1. disilicon dinitride oxide (Si2N2O) (No. 36), Sb replacing Si, charge 0, spin 1/2, about C1 symmetry, nucleus: Sb with 1 O at 1.98 Å and 3 N at 1.99 to 2.02 Å, part of the defect and with the most spin: hybrid DFT (HSE06) C_Q(¹²¹Sb) 178 MHz, electric field gradient asymmetry parameter 0.88, N↑ − N↓ in the atom's Voronoi cell 0.380 electrons, PAW-sphere s spin population of the atom 0.195 electrons, net p-electron spin within the atom's projector augmented-wave sphere 0.074 electrons, d-orbital spin population in the atom's PAW sphere 0.025 electrons
2. Si_2O≡Si dangling bond near the interface in Si(001)/SiO2/HfO2, 0.6 Å into the Si from interface 1, the upper (001) face of Si against SiO2, total charge 0, reaction: Si• + NH3 → Si-NH2 + H: hybrid DFT (HSE06) (remark: one path at one site in one model; the bonds that change differ from those named; the released atom ends up bonded, not free; may include a change elsewhere in the stack; the products have a lower arrangement; not checked against measurements) E_FS − E(DB⁰) − E(NH3, gas) -0.17 eV
3. CH3CHCH adsorbed on Al-terminated γ-TiAl(110): optB88-vdW//rev-vdW-DF2 (remark: the same calculation in rev-vdW-DF2 missed its lab check) formation energy referenced to gas-phase CH4 and H2 2.41 eV
4. isolated system of one neutral lithium atom and one neutral bromine atom, lowest electronic state found, classical scattering by the repulsive part of the potential, by centre-of-mass energy: scalar-relativistic MP2 (remark: not checked against measurements; less sure, as one determinant describes the pair poorly) momentum-transfer cross section at 3000 eV 0.138 Å²
5. gallium(III) arsenide (GaAs) (No. 216), ordered substitutional alloy with Be occupying 1/8 of the Ga sites, neutral Ga7BeAs8 cell of symmetry F-43m, in shear on (111) along [11-2], other stresses relaxed: DFT (r2SCAN) ΔV/V_0 at shear strain γ = 1.4% 0.0 %, ΔV/V_0 at shear strain γ = 3.5% 0.0 %, ΔV/V_0 at shear strain γ = 7% -0.1 %, ΔV/V_0 at shear strain γ = 10.5% -0.2 %, ΔV/V_0 at shear strain γ = 14% -0.3 %, ΔV/V_0 at shear strain γ = 17.5% -0.6 %
6. 3C-SiC (F-43m), vacancy of Si, net spin 1 μB at charge +1 and 0 μB at charge 0: DFT (r2SCAN) (remark: the same atoms are lower as another defect; may be a broken-symmetry spin state; the spin is unsure; one charge would lose its carrier to a band; depends on the cell's size; such energies were too low in their lab check) vertical emission energy for recombination of a conduction band electron with the defect in charge state +1 1.68 eV
7. In-Ga-Zn oxide (amorphous, 1:1:2 metal atomic ratio), O atom (bonded to 2 Ga and 1 Zn at 1.84 to 2.00 Å) (the lower in coupling of 2 such), defect-free, quenched sample 5: r2SCAN with semicore states (remark: such values missed their lab check; a learned potential made the glass) ¹⁷O quadrupole coupling C_Q (eQV_zz/h) 5.29 MHz
8. bare TiN(100), C6H6 adsorbed, 1.16 nm² cell: transition-state theory on rev-vdW-DF2//r2SCAN+rVV10 (remark: not checked against measurements) E_a(molecular desorption, 250 °C) in the Arrhenius rate law 0.54 eV, log10 of the molecular desorption rate constant in s⁻¹ at 150 °C 8.8, log10 of the molecular desorption rate constant in s⁻¹ at 250 °C 10.1, log10 of the molecular desorption rate constant in s⁻¹ at 350 °C 10.9, log10 of the molecular desorption rate constant in s⁻¹ at 450 °C 11.5
9. electron-impact cracking of Ru(OH)2 gas to Ru(OH)⁺ + OH + 2e⁻: CCSD(T)//ωB97X-D3(BJ) (remark: not checked against measurements) thermodynamic threshold (T = 0 K) 11.74 eV
10. amorphous In-Ga-Zn oxide (In:Ga:Zn = 1:3:2), O atom (bonded to 1 In, 1 Ga and 1 Zn; 3.26 Å from the defect) at interstitial H (charge -1; as H on metal; nearest metals Zn at 1.7 Å, Zn at 2.1 Å, Ga at 2.5 Å, In at 3.2 Å and Zn at 3.4 Å): DFT (r2SCAN) (remark: such values missed their lab check; a learned potential made the glass; usually not the lowest form at this charge) ¹⁷O quadrupole coupling C_Q (eQV_zz/h) 5.74 MHz, quadrupolar asymmetry parameter η_Q 0.16
11. the reaction CCHCHCC* → CHCC* + CHC* on Ru(10-15): harmonic transition-state theory on RPBE//rev-vdW-DF2 log₁₀ of the forward rate constant k_f (s⁻¹) at 200 °C 2.8, log₁₀ of the forward rate constant k_f (s⁻¹) at 300 °C 4.6, log₁₀ of the forward rate constant k_f (s⁻¹) at 400 °C 5.9, 300 °C reverse rate constant per site at unit coverages, log10(k/s⁻¹) 2.3
12. non-crystalline MgSiO3, reaction Mg-O + H2O → Mg-OH + H-O of one molecule with one Mg-O bond, at one 1.99 Å bond picked as typical, with the attacked Mg bonded to 5 O, and the leaving O to 1 Si and 2 Mg at angles of 121° and 145° to the bond, with the molecule beside it, before it reacts: r2SCAN+rVV10 (remark: a learned potential made the glass; other bonds change too) QTAIM charge of the attacked Mg center 1.71 e, Bader charge on the leaving O atom -1.62 e, net Bader charge on the reacting molecule's O -1.35 e, partial charge (Bader) on the transferred H 0.66 e
13. Si2Cl6 adsorbate on a clean amorphous InGaZnO4 substrate, coverage 0.86 per nm², reacted: split into Si2Cl5 (on O and Zn) and Cl (on Ga), 1 Si-Cl bond opened: RPBE-D3//r2SCAN+rVV10 (remark: not checked against measurements; one small patch, and a learned potential made the glass; other products may be lower) reactive adsorption energy relative to the gas-phase molecule (negative = exothermic) -2.82 eV
14. corundum-type gallium(III) oxide, Li interstitial defect, charge +1, no free-carrier scattering, averaged over directions: HSE06 (partly with r2SCAN force constants) + T-matrix and Boltzmann transport (remark: the same calculation in r2SCAN missed its lab check on dopants that give free carriers; the defect's scattering is probably a little low) defect density threshold for 10% suppression of κ_ph at room temperature 1.8e+20 cm^-3
15. gaseous SnCl2(NC4H8), name: dichloro(pyrrolidino)tin: ωB97M-V//ωB97X-D3(BJ) (remark: not checked against measurements) adiabatic ionization energy (AIE) 8.00 eV
16. the aqueous cleavage of the Si-N bond of Si(CH3)(OH)2-NHSiH3 (a cluster model of SiCN) by H3PO4, 3 further explicit waters, etchant at 1 mol/L, associative path: ωB97M-V/SMD//B3LYP-D4 (remark: this method missed its lab check; ωB97M-V's Si-N barriers are far below those from measured etch rates) ΔG‡(25 °C, largest rise from reactants or any earlier minimum) 43.7 kJ mol⁻¹, log10 of the Eyring rate constant per bond (s⁻¹) at 25 °C and 1 M etchant 5.1, dilute-limit log k at 25 °C (k = second-order Eyring rate constant per bond in M⁻¹ s⁻¹) 5.1
17. Mg-doped wurtzite BeO with Mg on 50% of cation sites, stress-free, one quasi-random Be24Mg24O48 cell, single domain: DFT (PBEsol) (remark: not checked against measurements) d33 25.0 pm/V, d31 -10.2 pm/V, d15 -2.8 pm/V, effective piezoelectric coefficient d33,f of a clamped film along c 12.37 pm/V
18. a-SiO2 with an OH site density of 4.1 sites/nm², reaction O-[C3H9Si]* + Ru(acac)2(CO)2 → O-Ru(acac)(CO)2* + [C3H9Si]acac (Ru(acac)2(CO)2 = bis(acetylacetonato)dicarbonylruthenium) at a full inhibitor layer of (dimethylamino)trimethylsilane (bound by SiMe3(NMe2) + H* → SiC3H9* + C2H7N; 2.8 per nm²), less one molecule per cell,, 1.45 nm² cell: r2SCAN+rVV10 (remark: not checked against measurements; a higher saddle may lie on the way; one patch of a glass that a learned potential made; the slab has a lower form) ΔE‡ relative to the separated reactants 2.35 eV
19. baddeleyite-type hafnia, C interstitial defect, net spin 1 μB at charge -1 and 0 μB at charge -2, in a metastable form at charge -1: DD-r2SCAN (remark: one charge is never the lowest (negative U); such values missed their lab check) vertical emission energy for recombination of a conduction band electron with the defect in charge state -1 1.47 eV, optical ionization energy (vertical) for electron detrapping from charge -2 3.85 eV
20. amorphous WO3 with 4.1 OH per nm² (a model of tungsten's native oxide), reaction SiMe2(NMe2)2 → SiMe2(NMe2)* + NMe2* (SiMe2(NMe2)2 = bis(dimethylamino)dimethylsilane), 1.46 nm² cell, gas at 10 Pa: transition-state theory on HSE06-D3(BJ)//r2SCAN+rVV10 (remark: r2SCAN+rVV10 missed its lab check on sticking probabilities; one patch of a glass that a learned potential made; the product can fall back, so it assumes a further step that takes 1 s; with estimated vibrations) base-10 logarithm of the per-site net rate in s⁻¹ at 150 °C, assuming no competing reactions -2.4, base-10 logarithm of the per-site net rate in s⁻¹ at 250 °C, assuming no competing reactions -5.1, base-10 logarithm of the per-site net rate in s⁻¹ at 350 °C, assuming no competing reactions -6.9, base-10 logarithm of the per-site net rate in s⁻¹ at 450 °C, assuming no competing reactions -8.3
21. monoclinic zirconium dioxide, Bi replacing Zr, charge +1, atom: Zr with 7 O at 2.05 to 2.30 Å, 3.5 Å from the defect: PBEsol ΔSCF on r2SCAN geometries (remark: such values missed their lab check, which had only other elements) Zr 3d core-level shift relative to the perfect crystal 0.20 eV
22. aqueous cleavage of the Si-O bond of Si(OSiH3)3-OH (a cluster model of SiO2) by OH⁻, 3 further explicit waters, etchant at 1 mol/L, associative path: LC-ωPBE-D3(BJ)/SMD//B3LYP-D4 (remark: this method missed its lab check) ΔG‡(25 °C, largest rise from reactants or any earlier minimum) 73.2 kJ mol⁻¹, log10 of the Eyring rate constant per bond (s⁻¹) at 25 °C and 1 M etchant 0.0
23. H at the coincidence interface of Rh(111) with β-Si3N4(0001), one solute atom per 1.56 nm², matched at 25:3 surface cells, rotated by 30°, Si3N4 strained by 2% and 2%: DFT (r2SCAN) (remark: this method missed its lab check; an idealized interface, with no sites tried inside the Si3N4; the host has moments that may be an artifact) Rice-Wang change in work of separation per solute atom, solute on the Rh fracture surface (negative if embrittling) -0.12 eV, solute-induced change in work of separation, with the solute on the Rh side after fracture -0.01 J/m2
24. H-covered AlN(000-1), reaction SiH4(g) + H* → SiH3* + H2(g) (exchange with a surface group; the molecule's H atom bonds to the surface group's H atom, and the rest of the molecule stays on the surface) at a surface N atom, H on three top atoms in four, 1.00 nm² cell: ωB97M-V//r2SCAN+rVV10 (remark: not checked against measurements) reactant adsorption energy (negative if bound) -0.43 eV, reaction energy ΔE, separated reactants → separated products -0.33 eV, reaction energy excluding product desorption (separated reactants to adsorbed products) -0.45 eV, desorption energy of the gaseous product 0.12 eV
25. amorphous indium-zinc oxide (1:1 In:Zn), O atom (bonded to 2 In and 2 Zn; 3.44 Å from the defect) at interstitial H (charge -1; as H on metal; nearest metals In at 1.8 Å, Zn at 2.3 Å, Zn at 2.6 Å, Zn at 2.7 Å and In at 3.2 Å): LAK on r2SCAN geometries (remark: such values missed their lab check; a learned potential made the glass; usually not the lowest form at this charge) ¹⁷O quadrupole coupling C_Q (eQV_zz/h) 2.70 MHz
26. bond scission of adsorbed CH3NCH that gives CH3N* and CH* on the Si-terminated (10-12) surface of NbSi2: RPBE//rev-vdW-DF2 activation barrier relative to the adsorbed reactant 0.73 eV
27. asymmetric 46.4° grain boundary (12 -11 5)/(16 -3 -5) (Σ29) in fcc Ir: PBEsol + Landauer transport (remark: the same calculation in r2SCAN missed its lab check) ASR (area-specific resistance) 0.591 fΩ m², mean reflection coefficient for electrons arriving from the (12 -11 5) grain 53.6 %, mean reflection coefficient for electrons arriving from the (16 -3 -5) grain 55.2 %, ballistic Landauer conductance per unit area 0.9215 ×10¹⁵ S/m²
28. single Si adatom on Si(111), with one H on each top Si atom: DFT (PBEsol) (remark: the same calculation in r2SCAN+rVV10 missed its lab check on barriers; it has partly or wholly broken a bond of the surface) minimum activation energy for surface diffusion by hopping 0.961 eV
29. L10 TiAl(101) / 4 atomic planes of hcp Ru(0001) / L10 TiAl(101) junction, listed from the bottom up, matched at 2:4:2 surface cells, strained by up to 2.7%, close-packed rows parallel, the two leads aligned: DFT (PBEsol) (remark: the same calculation in r2SCAN missed its lab check; an idealized interface) Dupré work of adhesion W_A between Ru and the TiAl on top of it 5.30 J/m2
30. single Sc atom on freestanding graphene with a H-terminated four-atom hole (one C and its three neighbours), one H on each of 6 rim atoms: r2SCAN+rVV10 (remark: not checked against measurements; leaving the opening costs more) out-of-plane migration barrier through the layer from the landing site 0.19 eV
31. a-Si3N4 with 4.3 NH2/nm² and 4.3 NH/nm², reaction C2H3O2* + H2O → AcOH + OH* at a full inhibitor layer of acetic acid (bound by AcOH + NH2* → C2H3O2* + NH3; 4.3 per nm²), 1.16 nm² cell: r2SCAN+rVV10 (remark: one patch of a glass that a learned potential made; the saddle covers only part of the step; the slab has a lower form; the top comes before the co-reactant splits) q_B(reacting Si, TS) from Bader charge analysis 3.18 e, q_B(reacting H, TS) from Bader charge analysis 0.63 e
32. H-free a-SiO_xC_y with 9 at.% C (cell composition Si42C10O64), one He atom, at one cell's lowest site, centred 3.03 Å from the nearest atom of the undisturbed glass, closest contact He to O 3.03 Å: PBE0-D3(BJ) on r2SCAN+rVV10 geometries (remark: not checked against measurements; the glass is a bond-switching model) binding energy of the dissolved species in the host (free gas as zero, negative if bound) -0.04 eV